Calculated properties

amorphous Si3N4, surface groups: 4.3 NH2/nm² + 4.3 NH/nm², reaction N-H* + HfCp2Me2 → N-Hf(C5H5)2Me* + CH4 (HfCp2Me2 = bis(cyclopentadienyl)dimethylhafnium) at a full inhibitor layer of acetic acid (bound by AcOH + NH2* → C2H3O2* + NH3; 4.3 per nm²), less one molecule per cell,, supercell area 1.16 nm², p_gas = 10 Pa
functional: transition-state theory on optB88-vdW//r2SCAN+rVV10
remark: not checked against measurements; its edge-sharing tetrahedra may be unusually reactive; one patch of a glass that a learned potential made; the slab has a lower form; with estimated vibrations
kB T² d ln k/dT for the reaction from the adsorbed state at 250 °C: 1.60 eV
base-10 logarithm of the unimolecular rate constant from the adsorbed state in s⁻¹ at 250 °C: -4.8
decadic logarithm of the reverse reaction rate constant, k in s⁻¹, at 250 °C: -10.1
base-10 logarithm of the product desorption rate constant in s⁻¹ at 250 °C: 12.4
log10 of the probability of reaction per gas-surface collision at 250 °C: -12.8

bare W(110) surface, reaction Ru(EtCp)(NC4H4) → C11H12NRu* + H* (by C-H scission; Ru(EtCp)(NC4H4) = (ethylcyclopentadienyl)(pyrrolyl)ruthenium), supercell area 1.13 nm², p_gas = 10 Pa
functional: transition-state theory on r2SCAN+rVV10
remark: this method missed its lab check on sticking probabilities; crowded by its periodic images; the adsorbed molecule has a nearly broken bond; with estimated vibrations
kB T² d ln k/dT for the reaction from the adsorbed state at 250 °C: 1.36 eV
log10(ν / s⁻¹) of the reaction out of the adsorbed state at 250 °C: 13.0
base-10 logarithm of the unimolecular rate constant from the adsorbed state in s⁻¹ at 250 °C: -0.1

amorphous SiO2 with a methylated surface, used as a model of SiOCH, having 2.8 Si-CH3 and 1.4 OH per square nanometer, reaction O-H* + Si(nBu)(OH)3 → O-Si(nBu)(OH)2* + H2O (Si(nBu)(OH)3 = butyltrihydroxysilane), supercell area 1.45 nm², p_gas = 10 Pa
functional: transition-state theory on ωB97M-V//r2SCAN+rVV10
remark: r2SCAN+rVV10 missed its lab check on sticking probabilities; one patch of a glass that a learned potential made; the slab may have a lower form; with estimated vibrations
kB T² d ln k/dT for the reaction from the adsorbed state at 250 °C: 1.38 eV
base-10 logarithm of the unimolecular rate constant from the adsorbed state in s⁻¹ at 250 °C: -0.8
decadic logarithm of the reverse reaction rate constant, k in s⁻¹, at 250 °C: 2.5
log10 of the probability of reaction per gas-surface collision at 250 °C: -10.4

amorphous Al2O3 with 7.2 OH per nm², reaction Mo(cht)(CO)3 → Mo(cht)(CO)2* + CO (Mo(cht)(CO)3 = tricarbonyl(cycloheptatriene)molybdenum) at a full inhibitor layer of (dimethylamino)trimethylsilane (bound by SiMe3(NMe2) + H* → SiC3H9* + C2H7N; 2.7 per nm²), less one molecule per cell,, 1.11 nm² cell, gas at 10 Pa
functional: transition-state theory on rev-vdW-DF2//r2SCAN+rVV10
remark: not checked against measurements; an unconfirmed saddle; one patch of a glass that a learned potential made; the slab has a lower form; with estimated vibrations
kB T² d ln k/dT for the reaction from the adsorbed state at 250 °C: 1.75 eV
base-10 logarithm of the unimolecular rate constant from the adsorbed state in s⁻¹ at 250 °C: -3.7
decadic logarithm of the reverse reaction rate constant, k in s⁻¹, at 250 °C: 3.6
log10 of the probability of reaction per gas-surface collision at 250 °C: -16.1

model native oxide of Cu: Cu2O(100), bridging OH coverage 5.6 per nm², reaction Ru(tmm)(CO)3 → Ru(tmm)(CO)2* + CO (Ru(tmm)(CO)3 = tricarbonyl(trimethylenemethane)ruthenium) at a full inhibitor layer of 3-hexyne (bound by hexyne + H* → C6H11*; 2.8 per nm²), supercell area 1.43 nm², p_gas = 10 Pa
functional: transition-state theory on HSE06-D3(BJ)//r2SCAN+rVV10
remark: not checked against measurements; a higher saddle may lie on the way; an unconfirmed saddle; with estimated vibrations
kB T² d ln k/dT for the reaction from the adsorbed state at 250 °C: 2.78 eV
base-10 logarithm of the unimolecular rate constant from the adsorbed state in s⁻¹ at 250 °C: -14.4
log10 of the probability of reaction per gas-surface collision at 250 °C: -28.8

bare amorphous HfO2, reaction [C2H6N]* + MoCl5 → Cl* + [C2H6N]MoCl4* at a full inhibitor layer of (dimethylamino)trimethylsilane (bound by SiMe3(NMe2) → SiC3H9* + C2H6N*; 0.8 per nm²), 1.19 nm² cell, gas at 10 Pa
functional: transition-state theory on r2SCAN+rVV10
remark: not checked against measurements; from a constrained structure, not a true saddle; one patch of a glass that a learned potential made; the true top may be higher; with estimated vibrations
kB T² d ln k/dT for the reaction from the adsorbed state at 400 °C: 1.95 eV
log10(ν / s⁻¹) of the reaction out of the adsorbed state at 400 °C: 13.2
base-10 logarithm of the unimolecular rate constant from the adsorbed state in s⁻¹ at 400 °C: -1.4
decadic logarithm of the reverse reaction rate constant, k in s⁻¹, at 400 °C: -2.5
log10 of the probability of reaction per gas-surface collision at 400 °C: 0.0

bare Ru(0001) surface, reaction Hf(NMe2)4 → C8H23HfN4* + H* (by C-H scission; Hf(NMe2)4 = tetrakis(dimethylamido)hafnium) at a full inhibitor layer of butanal (bound by butanal → C4H7O* + ½ H2; 3.8 per nm²), less one molecule per cell,, supercell area 1.57 nm², p_gas = 10 Pa
functional: transition-state theory on rev-vdW-DF2//r2SCAN+rVV10
remark: not checked against measurements; with estimated vibrations
kB T² d ln k/dT for the reaction from the adsorbed state at 250 °C: 0.40 eV
base-10 logarithm of the unimolecular rate constant from the adsorbed state in s⁻¹ at 250 °C: 9.2
decadic logarithm of the reverse reaction rate constant, k in s⁻¹, at 250 °C: 7.8
log10 of the probability of reaction per gas-surface collision at 250 °C: -8.2

bare Cu(111), reaction Hf(NMe2)4 → C8H23HfN4* + H* (by C-H scission; Hf(NMe2)4 = tetrakis(dimethylamido)hafnium) at a full inhibitor layer of pyridine (bound by pyridine → C5H4N* + ½ H2; 4.7 per nm²), 1.48 nm² cell, gas at 10 Pa
functional: transition-state theory on r2SCAN+rVV10
remark: not checked against measurements; the inhibitors move aside, over an unknown barrier; with estimated vibrations
kB T² d ln k/dT for the reaction from the adsorbed state at 250 °C: 2.56 eV
log10(ν / s⁻¹) of the reaction out of the adsorbed state at 250 °C: 9.9
base-10 logarithm of the unimolecular rate constant from the adsorbed state in s⁻¹ at 250 °C: -14.8
log10 of the probability of reaction per gas-surface collision at 250 °C: -28.7

clean TiN(100), reaction MoO2Cl2 → MoO2Cl* + Cl* at a full inhibitor layer of hexamethyldisilazane (bound by SiMe3(NHSiMe3) → Si2C6H18N* + ½ H2; 1.7 per nm²), less one molecule per cell,, supercell area 1.78 nm², p_gas = 10 Pa
functional: transition-state theory on rev-vdW-DF2//r2SCAN+rVV10
remark: not checked against measurements; its electronic state is in doubt; with estimated vibrations
kB T² d ln k/dT for the reaction from the adsorbed state at 400 °C: 0.84 eV
base-10 logarithm of the unimolecular rate constant from the adsorbed state in s⁻¹ at 400 °C: 6.9
decadic logarithm of the reverse reaction rate constant, k in s⁻¹, at 400 °C: 9.8
log10 of the site-normalised forward rate (s⁻¹) at 400 °C, reverse step neglected: 4.2

bare Mo(110) surface, reaction MoO2Cl2 → MoOCl2* + O* at a full inhibitor layer of 1-hexyne (bound by BuCCH → C6H9* + ½ H2; 5.9 per nm²), less one molecule per cell,, supercell area 1.54 nm², p_gas = 10 Pa
functional: transition-state theory on r2SCAN+rVV10
remark: not checked against measurements; from a constrained structure, not a true saddle; other bonds change too; the top may be a constrained point on the way into the layer; with estimated vibrations
kB T² d ln k/dT for the reaction from the adsorbed state at 400 °C: 0.34 eV
log10(ν / s⁻¹) of the reaction out of the adsorbed state at 400 °C: 12.2
base-10 logarithm of the unimolecular rate constant from the adsorbed state in s⁻¹ at 400 °C: 9.7
decadic logarithm of the reverse reaction rate constant, k in s⁻¹, at 400 °C: -13.2
log10 of the probability of reaction per gas-surface collision at 400 °C: -3.1